Computed values

Crystal; Symmetry; Case; Functional; Result
Cd5MgS6; Cm, monoclinic; -; r2SCAN meta-GGA; electron effective mass m* 0.18 m_0
YInF6; P4/mmm, tetragonal; under biaxial strain of -1.5% in the (110) plane; HSE06@PBE; calculated electronic band gap 6.85 eV